First-principles data

Within mBEEF, the AgGaSTe (010) surface (Cc) (4.2 Å film) is found to have an ionization potential (IP) of 6.05 eV. the Pb$_{3}$CdTe$_{4}$ (11$\bar{2}$0) surface (R$\bar{3}$m) (6.7 Å film) was studied in PBEsol, where its ionization potential (IP) equals 4.65 eV. A (10$\bar{1}$0)-oriented film of Rb$_{2}$NaRhBr$_{6}$ (about 13 Å thick (on the ordered crystal's own axes)) was studied in LDA, where its ionization potential (IP) equals 5.40 eV. Within HSE06+D3(BJ), a 2D sheet of In₂SSeTe (Cm) (1 layer thick) (remark: doubtful) is found to have an ionization potential (IP) of 5.27 eV. the In$_{5}$NP$_{4}$ (11$\bar{2}$0) surface (R3m) (8.1 Å film) was studied in r2SCAN, where its ionization potential (IP) equals 5.50 eV. The (101) surface of Tl2MnCl2Br4 (I4/mmm) (5.7 Å film) was studied in r2SCAN, where its ionization potential (IP) equals 6.85 eV. Within optB86b-vdW, the YTaN$_{2}$O (110) surface (Pmc2$_{1}$) (9.4 Å film) is found to have an ionization potential (IP) of 5.98 eV. Within MS1, the (100) surface of Na2MgSnSe4 (I-4) (17.2 Å film) is found to have an ionization potential (IP) of 6.09 eV. The (10-11) surface of CaZn2Bi2 (P-3m1) (10.4 Å film) was studied in PBEsol, where its ionization potential (IP) equals 4.02 eV. Within r2SCAN+D3(BJ), a sheet of InGaS2Se (Cmc21) (2 layers) is found to have an ionization potential (IP) of 6.72 eV. Within PBEsol, the YAgSe$_{2}$ (001) surface (P$\bar{4}$2$_{1}$m) (4.3 Å film) is found to have an ionization potential (IP) of 5.99 eV. Within TASK, a (110)-oriented film of BaPdS$_{2}$ (about 11 Å thick, with Sr for the outermost Ba) is found to have an ionization potential (IP) of 3.63 eV. A neutral Te monovacancy (VTe) (next to 3 Sb) in a sheet of ScSbSe$_{2}$Te (30-atom cell) was studied in HSEsol (remark: doubtful), where its ionization potential (IP) equals 5.15 eV. Within r2SCAN+D3(BJ)-ATM, the LiBaGaP$_{2}$ (100) surface (C2/m) (16.2 Å film) is found to have an ionization potential (IP) of 3.32 eV. The (100) surface of Ca3N2 (C2/m) (12.1 Å film) was studied in LDA, where its ionization potential (IP) equals 2.83 eV. the Mg$_{2}$Sn$_{2}$GeO$_{8}$ (100) surface (C2/m) (15.0 Å film) was studied in rev-vdW-DF2, where its ionization potential (IP) equals 6.35 eV.